DFT results

## Tl₂Te₂Br (I4/mmm)
r2SCAN+rVV10 results
heat of formation: -0.47 eV atom⁻¹